Calculated properties

At the HSE level, Sr3Si2As4 in C2/c shows a theoretical min. direct gap of 1.49 eV. At the HSE level, Pt$_{3}$MgO$_{6}$ in Cmmm shows a theoretical min. direct gap of 1.37 eV and a theoretical band-gap energy (incl. SOC) of 1.23 eV. At the HSE level, ternary skutterudite Ge$_{3}$Ir$_{2}$S$_{3}$ shows a theoretical min. direct gap of 1.87 eV. At the HSE level, CdAg$_{2}$Br$_{4}$ in I$\bar{4}$2m shows a theoretical min. direct gap of 2.84 eV. According to HSE, ZrHfPb$_{2}$O$_{6}$ in Cm has a theoretical min. direct gap of 3.69 eV. At the HSE level, ZrPbO$_{4}$ in P2/c shows a theoretical min. direct gap of 3.45 eV. At the r2SCANh level, tetragonal barium dioxide in I4/mmm shows a theoretical min. direct gap of 3.50 eV, a theoretical band-gap energy (incl. SOC) of 3.49 eV, a D$_{calc}$ of 5.68 g/cm^3 and an energy relative to the most stable decomposition products of -194 meV per atom. As measured, BaO2 (I4/mmm) has a density of 5.43 g/cm³ (tetragonal). At the HSE level, Ga2GeTe in I-42d shows a theoretical min. direct gap of 1.13 eV. According to HSE, Be$_{2}$BaN$_{2}$ in I4/mcm has a theoretical min. direct gap of 2.38 eV. At the HSE level, Gd2S3-type scandium(III) oxide shows a theoretical min. direct gap of 3.97 eV. Experimentally, Sc2O3 (cubic, Ia-3) has a band gap of 6.0 eV. According to HSE, tetragonal barium molybdate(VI) has a theoretical min. direct gap of 5.59 eV and a theoretical band-gap energy (incl. SOC) of 5.58 eV. Measurements on it find an optical gap of 4.47 eV (scheelite, powder, ball-milled 30 min at 850 rpm, crystallite size 27 nm, UV-Vis absorption) and an optical gap of 4.3 eV (scheelite, powder, solid-state synthesis at 900 C, crystallite size 154 nm, UV-Vis absorption). At the HSE level, SrAlH5 in Pbcm shows a theoretical min. direct gap of 4.37 eV. At the HSE level, SrB$_{4}$S$_{7}$ in Pmn2$_{1}$ shows a theoretical min. direct gap of 3.87 eV, a D$_{calc}$ of 3.07 g/cm^3 and an energy relative to the most stable decomposition products of 23 meV per atom. At the HSE level, NbMoO4 in Cmmm shows a theoretical min. direct gap of 0.94 eV, a D$_{calc}$ of 5.98 g/cm^3 and an energy relative to the most stable decomposition products of 32 meV per atom. According to HSE, CdNaRbO$_{2}$ in C2/c has a theoretical min. direct gap of 2.57 eV. At the HSE level, CdMgTe$_{2}$ in P$\bar{4}$m2 shows a theoretical min. direct gap of 2.37 eV. According to r2SCANh, Ca2Fe7O11 in C2/m has a theoretical min. direct gap of 1.06 eV, a D$_{calc}$ of 5.15 g/cm^3 and an energy relative to the most stable decomposition products of 22 meV per atom. According to HSE, Na$_{6}$OTe$_{2}$ in Fm$\bar{3}$m has a theoretical min. direct gap of 1.68 eV. At the HSE level, Al2VS4 in P-3m1 shows a theoretical min. direct gap of 1.97 eV. According to HSE, In$_{2}$Se$_{2}$S in R3m has a theoretical min. direct gap of 1.59 eV. At the HSE level, ScSe$_{5}$ in P2$_{1}$/c shows a theoretical min. direct gap of 1.68 eV. According to HSE, CrSmTeO$_{6}$ in P$\bar{3}$1c (remark: 4f levels left out) has a theoretical min. direct gap of 4.73 eV. At the r²SCAN level, GaSr$_{2}$SbO$_{6}$ in I4/m shows a theoretical min. direct gap of 2.25 eV. At the HSE level, švenekite (monocalcium arsenate) shows a theoretical min. direct gap of 6.17 eV.